PBEsol on HSE06 bands + SOC run on InAlP₂ (P4̄m2) finished: hole mobility within the (001) plane at room temperature = 185.9 cm²/(V s), μ_h along c at room temperature = 178.4 cm²/(V s), 300 K average hole mobility in the plane of the applied strain = 182.2 cm²/(V s), μ_h (300 K, perpendicular to the strained plane) = 185.9 cm²/(V s)